First-principles data

rVV10 gives hexagonal ordered AlTe<sub>0.5</sub>Se<sub>0.5</sub> in P-6m2 (remark: without LO-TO splitting) a top zone-centre optical mode of 431 1/cm.